Calculated properties

We ran r²SCAN on an iridium dopant on a silicon site (Ir_Si) in β-Si3N4 in #176 (net spin 0 μB at charge +1 and 1 μB at charge 0) (remark: such energies were too low in their lab check) and found that its vertical emission energy for radiative capture of an electron by the defect in charge state +1 is 3.11 eV, its vertical defect-to-conduction-band transition energy, initial charge 0 is 4.49 eV, its classical (Franck-Condon) emission energy for radiative hole capture at charge 0 is 0.50 eV and its E_opt (vertical), hole photoionization to the valence band from charge +1 is 1.88 eV.
When H atom transfer from adsorbed CHNH to the Si-terminated NiSi2(111) surface, leaving CNH* is calculated with optB88-vdW//rev-vdW-DF2 (remark: the same calculation in rev-vdW-DF2 missed its lab check), the activation energy from the adsorbed reactant is 1.10 eV.
We ran HSE06 on r²SCAN geometries on an O vacancy holding one H (charge 0; as H on metal; the missing O was bonded to 1 In, 1 Ga and 1 Zn; nearest metals Ga at 1.7 Å, Zn at 1.9 Å, Zn at 2.9 Å, In at 3.1 Å and In at 3.6 Å) in a-InGaZnO4 at a low density of 5.24 g/cm³ (remark: not checked against measurements; a learned potential made the glass; it may ionize in a larger cell) and found that its overall ESR hyperfine broadening from In, Ga and H nuclei (standard deviation σ) is 524.7 mT, its standard deviation of the complete electron paramagnetic resonance line shape from hyperfine coupling to all indium, gallium and hydrogen nuclei but the single largest contributor is 48.2 mT and its unpaired-spin participation ratio relative to the cell size (about 170 atoms) is 0.032.
When an indium dopant on an aluminum site (In_Al) in Al7 Ga1 N8 in #8 (an ordered alloy, on the 2a site with 4 N neighbours at a mean 1.90 Å) is calculated with HSE, the only stable charge state is 0.00 e.
We ran r²SCAN on an In atom (bonded to 5 O at 2.10 to 2.28 Å) in amorphous InGaZnO_x (In/Ga/Zn molar ratio 2/1/2) (defect-free, quenched sample 2) (remark: such values missed their lab check, which had only other elements; a learned potential made the glass) and found that its QCC C_Q for In-115 is -175 MHz and its EFG asymmetry parameter η is 0.74.
We ran rev-vdW-DF2//r²SCAN+rVV10 on the etch step (*Si)GeHCl2 → *SiCl + GeHCl(g) (GeHCl leaving) on Si(111) whose top-layer Si atoms each carry one H (1.15 nm² cell) (remark: not checked against measurements) and found that its reaction energy excluding product desorption is 0.73 eV.
We ran HSE on a lanthanum dopant on a hafnium site (La_Hf) in Hf1 O4 Zr1 in #7 (polar orthorhombic phase, Hf and Zr in alternate (001) planes, charge 0, spin 1/2, about C1 symmetry, nucleus: O with 2 Hf at 2.05 to 2.13 Å and 1 Zr at 2.17 Å, 2.7 Å from the atom with the most spin) (remark: a lower, rearranged state exists; the defect's images may have set the spin's place) and found that its isotropic hyperfine interaction with the oxygen-17 nucleus is -5.72 MHz, its oxygen-17 anisotropic hyperfine constant b, defined by A∥ = a + 2b is -6.16 MHz, its e²qQ/h for ¹⁷O is 1.10 MHz, its EFG asymmetry parameter η is 0.61, its net unpaired spin inside the atomic Voronoi polyhedron is 0.034 electrons and its PAW-sphere s spin population of the atom is 0.001 electrons.
When gaseous W(OH)4 (name: tetrahydroxotungsten) is calculated with binary-encounter-Bethe (BEB) theory on Hartree-Fock orbitals with an ωB97M-V threshold (remark: not checked against measurements; Hartree-Fock's electronic state may differ from DFT's), the total EI cross section (8 eV) is 0.131 Å², the total EI cross section (10 eV) is 0.587 Å², the total EI cross section (12 eV) is 0.990 Å², the total EI cross section (15 eV) is 1.74 Å², the total EI cross section (20 eV) is 3.90 Å² and the total EI cross section (30 eV) is 7.46 Å².
When an isolated W adatom on a pseudomorphic Pd monolayer on Ru(0001) is calculated with transition-state theory on r²SCAN+rVV10 (remark: not checked against measurements; functionals disagree on its spin; the added element's arrangement is assumed; the prefactor is assumed, and may be tenfold off), the atomic exchange rate per path, adatom with surface atom, at 25 °C is 19 s⁻¹, the atomic exchange rate per path, adatom with surface atom, at 100 °C is 3100 s⁻¹, the atomic exchange rate per path, adatom with surface atom, at 250 °C is 1e+06 s⁻¹ and the atomic exchange rate per path, adatom with surface atom, at 400 °C is 2.5e+07 s⁻¹.
We ran PBEsol on r²SCAN geometries on amorphous TaN with one added Ru atom (relaxed from the largest voids, mean over sites) (remark: the same calculation in r2SCAN missed its lab check; a learned potential made the glass; some hops end in hardly any well; single hops understate the barrier to diffusion) and found that its minimum migration energy for one hop is 1.66 eV and its dissolution energy at the saddle point of the lowest-barrier hop, relative to bulk Ru is 2.19 eV.
We ran CCSD(T)//ωB97X-D3(BJ) on the dissociative attachment of a free electron to SeOBr2 (gas phase, products SeOBr⁻ and Br) (remark: not checked against measurements; a ground state's spin is unsure) and found that its minimum energy thermochemically required for the reaction at 0 K is -0.58 eV.
When a gold interstitial defect (Au_i) in corundum (Al2O3) (net spin 1 μB at charge +2 and 0 μB at charge +1) is calculated with r²SCAN + one-dimensional multiphonon theory with HSE06 coupling (remark: the same atoms are lower as another defect; it has rearranged away from the named sites; such values missed their lab check badly, and real capture can be far faster), the direct MPE hole capture cross section at room temperature (initial charge +1) is 6e-21 cm².
We ran r²SCAN+rVV10 on an antiparallel PtSe2 bilayer undergoing an interlayer translation from the AbC AcB to the AbC BaC registry (sites lettered from the bottom, anions in capitals) and found that its lattice constant (fixed at the monolayer value) is 3.687 angstrom.
When a surface Si atom (bonded to 3 O, and to C of the adsorbate; 2.2 Å below the adsorbate-free surface's top heavy atom) beside reacted hexafluorobutadiene (turned into C5H3F6 (with CH3 from the slab, on Si)) on α-cristobalite SiO2(101) surface with 4.9 Si-CH3 groups per nm² (coverage 0.61 per nm²) is calculated with r²SCAN+rVV10 (remark: other products may be lower), the Si-O bond length (min) is 1.60 angstrom, the d_max(Si–O) is 1.61 angstrom and the substrate–adsorbate bond distance d(Si–C) is 1.94 angstrom.
We ran rev-vdW-DF2 on the reaction Mo(NH2)F2* → Mo(HF)(NH)F* on Mo/N-terminated β-Mo2N(001) (remark: this method missed its lab check) and found that its activation energy from the adsorbed reactant is 1.55 eV.
We ran r²SCAN on polar orthorhombic (Pca21) ZrO2 with Sr on 3.12% of the cation sites and compensating vacancies on 1.56% of the O sites ((111) film at 0% biaxial strain, one quasi-random Zr31SrO63 cell, uniform polarization reversal with oxygen crossing the cation planes, through Pbcm) (remark: not checked against measurements) and found that its ferroelectric switching barrier is 140.1 meV per formula unit, its energy of the switched state referenced to the as-built state, dopants staying on the same sites is -0.1 meV per formula unit and its spontaneous polarization P_s (half the switched charge along c) is 65.9 μC/cm2.